Q: What does LDA give for Zr5Nb (space group Pmmm, no. 47)?
A: The formation energy is 0.10 eV/atom.

Q: What does r2SCAN give for Cd3Se4 (space group C2/m, no. 12) (remark: doubtful: it includes the strain energy of another functional's geometry)?
A: The formation energy is -0.53 eV/atom.

Q: What does PBE give for V2As2P (space group C2/m)?
A: The formation energy is -0.42 eV/atom.

Q: What does PET-OMat-S (machine-learned potential) give for ordered Mg0.5Zn0.5Se (space group Pmn21, no. 31)?
A: The formation energy is -0.97 eV/atom.

Q: What does MACE-MPA-0 (machine-learned potential) give for ordered NiAs0.5Sb0.5 (space group P-6m2, no. 187)?
A: The formation energy is -0.25 eV/atom.

Q: What does PBE give for Nb3HfO8 (space group Imm2, no. 44) (remark: doubtful: it includes the strain energy of another functional's geometry)?
A: The formation energy is -2.68 eV/atom.

Q: What does PBE give for In2NP (space group R3m, no. 160)?
A: The formation energy is 0.10 eV/atom.

Q: What does PBE give for FeCo2Ni (space group R-3m, no. 166)?
A: The formation energy is 0.04 eV/atom.

Q: What does PBEsol give for Al3P2As (space group I-4m2)?
A: The formation energy is -0.52 eV/atom.

Task: estimate the PBEsol result for Pb2HfSnO6 (space group P4/mmm, no. 123).
Answer: formation energy -1.99 eV/atom

Q: What does rev-vdW-DF2 give for In2PCl (space group P-6m2)?
A: The formation energy is -0.27 eV/atom.

Task: estimate the PBEsol result for K4CdP2 (space group R-3m).
Answer: formation energy -0.33 eV/atom

Q: What does PBE give for Zn4SSe2Te (space group Pmm2, no. 25) (remark: doubtful: it includes the strain energy of another functional's geometry)?
A: The formation energy is -0.64 eV/atom.

Q: What does optB88-vdW give for NbPtSiP (space group P4/nmm) (remark: doubtful: it includes the strain energy of another functional's geometry)?
A: The formation energy is -0.33 eV/atom.

Q: What does PBEsol give for In3GaSb2Bi2 (space group Cm, no. 8)?
A: The formation energy is 0.00 eV/atom.

Task: estimate the PBEsol result for NaRbNbSe2 (space group P3m1, no. 156) (remark: doubtful: it includes the strain energy of another functional's geometry).
Answer: formation energy -0.60 eV/atom

Task: estimate the WC result for Zn2CrGe2 (space group Imm2) (remark: doubtful: it includes the strain energy of another functional's geometry).
Answer: formation energy 0.22 eV/atom

Task: estimate the r2SCAN result for Pb2SnTiO6 (space group P4mm, no. 99) (initial space group Cm) (remark: doubtful: it includes the strain energy of another functional's geometry).
Answer: formation energy -2.05 eV/atom

Task: estimate the r²SCAN+rVV10 result for Sr2SnRuO6 (space group I4/m) (remark: doubtful: it includes the strain energy of another functional's geometry).
Answer: formation energy -2.34 eV/atom

Task: estimate the PBE result for TaWMoSi6 (space group Cm) (remark: doubtful: it includes the strain energy of another functional's geometry).
Answer: formation energy -0.40 eV/atom

Task: estimate the LDA result for Ti3MoCN3 (space group Amm2, no. 38) (remark: doubtful: it includes the strain energy of another functional's geometry).
Answer: formation energy -1.55 eV/atom

Task: estimate the PBE result for CdSnMgO3 (space group Pmm2) (remark: doubtful: it includes the strain energy of another functional's geometry).
Answer: formation energy -1.50 eV/atom

Task: estimate the PBE result for B2 TiPt.
Answer: formation energy -0.79 eV/atom

Experimentally, Ta2O5 (phase not stated) has a formation enthalpy of -486 kcal/mol, or -3.011 eV/atom (298 K).
Q: What does PBE give for Ta2O5 (tantalum(V) oxide) (space group Pmmn, no. 59) (remark: doubtful: it includes the strain energy of another functional's geometry)?
A: The formation energy is -2.80 eV/atom.